DFT results

TaTe3 (P2_1/m) by rVV10 → shear modulus (Hill average) 20.08 GPa, Young's modulus (Hill average) 51.49 GPa, Poisson's ratio (Hill average) 0.282
NaLiZnTe2 (P3m1), (11-20) face, 8.8 Å thick film by MS-B86bl → calculated band gap 2.19 eV
Ba2YMoO6 (Fm-3m), (110) face, 8.8 Å thick film by BEEF-vdW (remark: doubtful: it includes the strain energy of another functional's geometry) → surface energy 1.24 J/m²
Ag2HgSiS2Se2 (C2) by PBEsol → calculated widest gap near the Fermi level 0.285 eV, calculated gap between filled and empty levels 0.285 eV
SrRh2O6 (P-31m), (11-20) surface, 7.8 Å film by HSE06 → magnetic moment 0.15 μB per atom
MgY2S3 (I4/mmm) by HSE03 → density of states within about 0.2 eV of the Fermi level 0.243 states/eV per atom
Hg2Zn4S3Se3 (P1), Vac_Hg⁰ center (next to 4 S), 24-atom host supercell by HSE06 → calculated widest gap near the Fermi level 1.789 eV, calculated gap between filled and empty levels 0.000 eV
In2Ga3P4As (Cm), (010) face, 6.0 Å thick film by r2SCAN+SOC (remark: doubtful: it includes the strain energy of another functional's geometry) → surface energy 0.80 J/m²
Ga2Al2NP3 (P1), Vac_Ga⁰ center (next to 4 P), 32-atom supercell, elemental reference states by r2SCAN+D3(BJ) → formation energy 4.25 eV
CsInVCl6 (P312) by HSE06 (remark: not the ground state) → calculated band gap 2.69 eV
CaAuAl2 (Cmcm), (001) face, 7.0 Å thick film by PET-MAD-S 1.6 (machine-learned potential) → surface energy 1.32 J/m²
Pb3Sn2S3Se2 (I4mm), (110) face, 11.8 Å thick film by HISS → calculated band gap 1.92 eV
Rb2Co2NiS4 (Fmmm), (110) face, 9.8 Å thick film by r2SCAN → surface energy 0.77 J/m²
PtNi5 (P4/mmm), (110) face, 7.3 Å thick film by optPBE-vdW (remark: doubtful: it includes the strain energy of another functional's geometry) → surface energy 2.10 J/m²
KAg2SbSe4 (I-42m), (100) surface, 7.0 Å film by HSE06 → ionization energy 5.62 eV
YPdAs2 (P4/nmm), (100) surface, 12.0 Å film by TM → work function 4.07 eV
Ga7P3As4 (R3m), Se substituting for As (site 3 of 4), 6.25% Se by mBEEF → calculated widest gap near the Fermi level 1.001 eV, calculated gap between filled and empty levels 0.000 eV
HfNbCSn (P-3m1), Vac_C⁰ center (next to 6 Hf), 32-atom supercell, elemental reference states by r2SCAN → formation energy 3.52 eV
tetragonal AIS, Pd_In center, 1/10 substitution by r2SCAN → lattice constant a 5.829 Å, lattice constant c 11.43 Å, mean distance from the doped site to its 4 nearest neighbours 2.361 Å, change in volume per atom -1.411 %
In4NPAs2 (P-42m) by mTASK → density of states within about 0.4 eV of the Fermi level 0.080 states/eV per atom
CsMo3S3 (P63/m) by r2SCAN → volume 24.3 Å³ per atom
Ta2W3 (P4/mmm), V substituting for W (site 3 of 4), 1 in 24 by r2SCAN+SOC (remark: doubtful: it includes the strain energy of another functional's geometry) → substitution energy 0.14 eV
FeIr4Al3 (P4/mmm), Vac_Al⁰ center (site 3 of 3), 32-atom host supercell by r2SCAN → mean outward shift of the defect site's first shell of neighbours 0.018 Å, largest shift of a host atom 0.065 Å
CdZnSeTe (Cc), (010) face, 12.9 Å thick film by optB88-vdW → electron affinity 4.18 eV